compound	system	functional	remark	result
dissociative electron ionisation of an isolated Zr(O)H molecule into ZrO⁺, atomic hydrogen and 2 outgoing electrons	-	ωB97M-V//ωB97X-D3(BJ)	not checked against measurements	thermochemical threshold energy at 0 K 9.44 eV
the reaction SiH3CH3* → CH3* + SiH3* on Si-terminated tetragonal WSi2(112)	-	rev-vdW-DF2	-	C-Si distance in the transition state (breaking bond) 2.21 Å; magnitude of the transition state's imaginary frequency (rigid slab) 240 cm-1; net Bader charge on the adsorbate in the transition state -0.15 e; zero-point correction to the forward barrier -0.03 eV
Σ5 (001) twist bicrystal of bcc Mo with N at the interface	interstitial segregant, 1.01 atoms/nm² of boundary	DFT-r2SCAN	-	shortest N-Mo distance 2.11 Å; Bader charge of the N solute -1.50 e; expansion normal to the boundary, relative to the clean one 0.04 Å
tetragonal (P42/nmc) Hf0.5Zr0.5O2 with Mg on 6.25% of the cation sites and compensating vacancies on 3.12% of the O sites	clamped to the polar phase's (111) plane at +2% biaxial strain, in its own lowest orientation, one quasi-random Hf15Zr15Mg2O62 cell	r²SCAN+rVV10	not checked against measurements; the tetragonal cell is distorted, and is tetragonal only on average	mean optical permittivity 4.76